Calculated properties

Task: estimate the HSE result for NaSbF$_{6}$ in R$\bar{3}$.
Answer: calculated direct gap E$_{g}$^dir 7.81 eV

Q: What does r²SCAN give for Bi$_{2}$GeSe$_{5}$ in Pnma?
A: The volume per atom is 27.9 A^3/atom.

Task: estimate the HSE result for KBC$_{2}$O$_{6}$ in I$\bar{4}$2d.
Answer: total magnetic moment per atom 0.00 Bohr magnetons per atom

Task: estimate the GGA-PBEsol result for the (130) surface of Ta$_{2}$OsSi in P4$_{2}$/n.
Answer: work function φ 4.45 eV

Q: What does r²SCAN give for Nb$_{2}$MnB$_{4}$ in Immm?
A: The volumetric mass density is 6.68 g/cm³, the signed distance to the hull of all other phases (positive above) is 157 meV atom⁻¹, the energy of cohesion is 6.40 eV per atom and the density of states at the Fermi energy is 0.26 per eV per atom.

Q: What does HSE give for KMgCoFe$_{3}$O$_{8}$ in P3?
A: The maximum local magnetic moment is 3.84 μB and the volume magnetization μ$_{0M}$ is 1.31 T.

Task: estimate the r²SCAN+rVV10 result for ZrO(NO$_{2}$)$_{2}$ in Imm2.
Answer: calculated E$_{gap}$ 2.49 eV

Q: What does r²SCAN give for SrCuS2O6 in P21 (remark: the magnetic order is undecided)?
A: The maximum local magnetic moment is 0.68 μB, the volume magnetization μ$_{0M}$ is 0.02 T, the magnitude of the spin polarisation P at the Fermi energy is 32 % and the min(E$_{non}$-FM) − E$_{FM}$ is 0.0 meV per magnetic atom.

Task: estimate the r²SCAN+rVV10 result for MgCO$_{3}$·5H$_{2}$O in P$\bar{1}$.
Answer: volumetric mass density 1.92 g/cm³, signed distance to the hull of all other phases (positive above) 18 meV atom⁻¹ and energy of cohesion 4.13 eV per atom

Task: estimate the r²SCAN+U+rVV10 result for MnCrF$_{7}$ in C222$_{1}$.
Answer: volume per atom 11.0 A^3/atom

Q: What does r²SCAN+rVV10 give for Zn$_{2}$MnWS$_{6}$ in C2/m?
A: The volumetric mass density is 4.97 g/cm³, the signed distance to the hull of all other phases (positive above) is 265 meV atom⁻¹, the energy of cohesion is 4.01 eV per atom and the density of states at the Fermi energy is 0.39 per eV per atom.

Task: estimate the r²SCAN+U result for Co$_{2}$MnSiO$_{6}$ in P2/c.
Answer: volume per atom 11.9 A^3/atom